{"compound": "Rb2O6IBr", "space_group": "R3m", "method": "LDA", "ε_s": 7.6}
{"compound": "Cu3InGa2O6", "space_group": "C2/m, no. 12", "method": "PBEsol", "remark": "doubtful", "ε_s": 10.0}
{"compound": "NaLi7Se4", "space_group": "P-43m, no. 215", "method": "PBEsol", "ε_s": 8.2}
{"compound": "GaBP2", "space_group": "P3m1", "method": "PBEsol", "remark": "doubtful", "ε_s": 11.2}
{"compound": "rock-salt calcium selenide", "space_group": "Fm-3m, no. 225", "method": "PBEsol", "ε_s": 12.0, "experiment": "static permittivity 7.8"}
{"compound": "HfSiC2", "space_group": "P3m1, no. 156", "method": "PBEsol", "ε_s": 17.9}
{"compound": "calcium thioaluminate (CaAl2S4)", "space_group": "I-4, no. 82", "method": "PBEsol", "ε_s": 10.0}
{"compound": "Na4IBr3", "space_group": "Pm-3m, no. 221", "method": "PBEsol", "ε_s": 7.7}